Simulation summary

Task: estimate the r2SCAN meta-GGA result for a free-standing 1.77 nm thick (111) film of CoSi (P213) (28 atomic layers, unlike faces with the top one Co-terminated and cut 0.71 Å above the next Si layer) (remark: magnetic here, unlike the bulk, perhaps spuriously; functionals differ widely on its moments).
Answer: DOS at E_F 0.159 states/(eV atom)

Task: estimate the PBEsol + non-self-consistent spin-orbit coupling on rescaled r2SCAN geometries result for an isolated [001] wire in vacuum, 0.85 nm in diameter, of ditantalum silicide (I4/mcm, #140) (18 atoms per repeat, as Ta12Si6) (remark: functionals differ widely on its moments).
Answer: DOS at E_F 0.733 states/(eV atom)

Task: estimate the r2SCAN on PBEsol geometries result for amorphous Ir24Ta36N40 (a-Ir24Ta36N40) (melt-quenched) (remark: its elements have begun to separate, so it may depend on the cell's size; a learned potential made the glass).
Answer: density of states at the Fermi energy N(E_F) 0.33 states/(eV atom)

Task: estimate the r2SCAN on PBEsol geometries result for a random distribution of Mo on the Al sublattice of copper dialuminide (I4/mcm, #140) (2.9 per 100 lattice sites, or 4% of the Al sites).
Answer: DOS at E_F 0.34 states/(eV atom)

Q: What does RPBE on rescaled r2SCAN geometries give for a free-standing 3.9 nm thick (100) film of PtAl (P213) (32 atomic layers, both faces Al/Pt-terminated and cut 0.92 Å above the next Al/Pt layer)?
A: The DOS at E_F is 0.153 states/(eV atom).

Q: What does r2SCAN on PBEsol geometries give for amorphous Ru36Ta54C10 (melt-quenched) (remark: a learned potential made the glass)?
A: The density of states at the Fermi energy N(E_F) is 0.66 states/(eV atom).

Task: estimate the r2SCAN meta-GGA result for an isolated [0001] wire in vacuum, 1.02 nm in diameter, of ditantalum nitride (P-3m1, #164) (30 atoms per repeat, as Ta20N10) (remark: magnetic here, unlike the bulk, perhaps spuriously; functionals differ widely on its moments).
Answer: DOS at E_F 0.495 states/(eV atom)

Q: What does r2SCAN meta-GGA give for an unsupported (100) film with a thickness of 0.5 nm, made of Al2Sc (Fd-3m, #227) (5 atomic layers, both faces Al-terminated)?
A: The DOS at E_F is 0.333 states/(eV atom).

Task: estimate the r2SCAN meta-GGA result for a free-standing 1.06 nm thick (100) film of TiN (Fm-3m) (5 atomic layers, with 5.6 Cl atoms/nm² adsorbed in an ordered layer on the top face).
Answer: electronic density of states D(E_F) per atom of the conducting material 0.444 states/(eV atom)

Task: estimate the DFT (PBEsol) result for a random distribution of Ti on the Zr sublattice of zirconium nitride (Fm-3m, #225) (2.9 per 100 lattice sites, or 6% of the Zr sites).
Answer: DOS at E_F 0.34 states/(eV atom)

Task: estimate the DFT (PBEsol) result for amorphous Ru45Si30N25 (a-Ru45Si30N25) (melt-quenched) (remark: its elements have begun to separate, so it may depend on the cell's size; not fully relaxed; a learned potential made the glass).
Answer: density of states at the Fermi energy N(E_F) 0.50 states/(eV atom)

Q: What does DFT (PBEsol) give for amorphous Ru45Mo30N25 (a-Ru45Mo30N25) (melt-quenched) (remark: a learned potential made the glass)?
A: The density of states at the Fermi energy N(E_F) is 0.69 states/(eV atom).

Q: What does PBEsol on rescaled r2SCAN geometries give for an unsupported (100) film with a thickness of 0.89 nm, made of tantalum carbide (Fm-3m, #225) (4 atomic layers)?
A: The DOS at E_F is 0.290 states/(eV atom).

Task: estimate the LDA on PBEsol geometries result for amorphous Ru48Si12N40 (a-Ru48Si12N40) (melt-quenched) (remark: some light atoms bonded to each other; not fully relaxed; a learned potential made the glass).
Answer: density of states at the Fermi energy N(E_F) 0.57 states/(eV atom)

Q: What does LDA on PBEsol geometries give for amorphous Ru50Zr50 (melt-quenched) (remark: a learned potential made the glass)?
A: The density of states at the Fermi energy N(E_F) is 0.81 states/(eV atom).

Q: What does LDA on PBEsol geometries give for randomly placed Al atoms on Si sites in NiSi (Pnma) (12.0 per 100 lattice sites, or 24% of the Si sites) (remark: a cell changed shape, which a film might not allow)?
A: The DOS at E_F is 0.24 states/(eV atom).

Q: What does r2SCAN meta-GGA give for an unsupported (111) film with a thickness of 1.19 nm, made of gold (Fm-3m, #225) (5 atomic layers, with 6.8 Cl atoms/nm² adsorbed in an ordered layer on the top face)?
A: The electronic density of states D(E_F) per atom of the conducting material is 0.362 states/(eV atom).

Task: estimate the PBEsol on rescaled r2SCAN geometries result for an unsupported (001) film with a thickness of 2.98 nm, made of titanium disilicide (Fddd, #70) (with a the shortest axis and c the longest, 14 atomic layers, with 5.1 H atoms/nm² adsorbed in an ordered layer on the top face).
Answer: electronic density of states D(E_F) per atom of the conducting material 0.413 states/(eV atom)

Q: What does r2SCAN meta-GGA give for a free-standing 1.62 nm diameter [110] nanowire of TaAs (I41md) (58 atoms per repeat, as Ta29As29) (remark: partly reconstructed from the ideal cut; a lower structure may have been missed)?
A: The DOS at E_F is 0.423 states/(eV atom).

Q: What does PBEsol on rescaled r2SCAN geometries give for a free-standing 0.81 nm diameter [100] nanowire of OsSi (Pm-3m) (12 atoms per repeat, as Os6Si6) (remark: functionals differ widely on its moments; its moments gain little, and may vanish with more k-points)?
A: The DOS at E_F is 0.948 states/(eV atom).

Q: What does r2SCAN on PBEsol geometries give for amorphous Co65W35 (a-Co65W35) (melt-quenched, begun with parallel moments) (remark: not fully relaxed; this functional tends to overestimate metals' moments; a learned potential made the glass)?
A: The density of states at the Fermi energy N(E_F) is 0.90 states/(eV atom).

Task: estimate the RPBE on rescaled r2SCAN geometries result for an unsupported (100) film with a thickness of 1.83 nm, made of tantalum phosphide (I4_1md, #109) (11 atomic layers) (remark: functionals differ widely on its moments).
Answer: DOS at E_F 0.207 states/(eV atom)

Task: estimate the r2SCAN on PBEsol geometries result for amorphous Ta45N30O25 (a-Ta45N30O25) (melt-quenched) (remark: a learned potential made the glass).
Answer: density of states at the Fermi energy N(E_F) 0.25 states/(eV atom)

Q: What does PBEsol on rescaled r2SCAN geometries give for an unsupported (101) film with a thickness of 1.26 nm, made of Ru2Al3 (I4/mmm, #139) (21 atomic layers, both faces Al-terminated and cut 0.58 Å above the next Al layer)?
A: The DOS at E_F is 0.332 states/(eV atom).

Q: What does PBEsol on rescaled r2SCAN geometries give for an isolated [0001] wire in vacuum, 1 nm in diameter, of tantalum disilicide (P6_222, #180) (36 atoms per repeat, as Ta12Si24) (remark: partly reconstructed from the ideal cut)?
A: The DOS at E_F is 0.285 states/(eV atom).

Q: What does RPBE on rescaled r2SCAN geometries give for an isolated [001] wire in vacuum, 1.06 nm in diameter, of titanium trialuminide (I4/mmm, #139) (D022 structure, 48 atoms per repeat, as Al36Ti12) (remark: partly reconstructed from the ideal cut; functionals differ widely on its moments)?
A: The DOS at E_F is 0.434 states/(eV atom).

Q: What does DFT (PBEsol) give for amorphous V3Si (a-V3Si) (melt-quenched, begun with parallel moments) (remark: a learned potential made the glass)?
A: The density of states at the Fermi energy N(E_F) is 0.89 states/(eV atom) and the energy above the Pm-3n crystal is 0.257 eV/atom.

Q: What does DFT (PBEsol) give for randomly placed S atoms on Ru sites in Ru (P63/mmc) (12.0 per 100 lattice sites) (remark: many defects may have changed form on relaxing)?
A: The DOS at E_F is 0.87 states/(eV atom).

Q: What does RPBE on rescaled r2SCAN geometries give for an unsupported (110) film with a thickness of 1.44 nm, made of ruthenium monosilicide (Pm-3m, #221) (7 atomic layers)?
A: The DOS at E_F is 0.291 states/(eV atom).

Task: estimate the LDA on PBEsol geometries result for amorphous Ru45W30C25 (melt-quenched) (remark: some light atoms bonded to each other; a learned potential made the glass).
Answer: density of states at the Fermi energy N(E_F) 0.66 states/(eV atom)

Q: What does RPBE on rescaled r2SCAN geometries give for an unsupported (112) film with a thickness of 1.41 nm, made of Al3Hf (I4/mmm, #139) (D022 structure, 6 atomic layers)?
A: The DOS at E_F is 0.443 states/(eV atom).

Task: estimate the DFT (PBEsol) result for a random distribution of Ti on the W sublattice of tungsten (Im-3m, #229) (3.0 per 100 lattice sites).
Answer: DOS at E_F 0.42 states/(eV atom)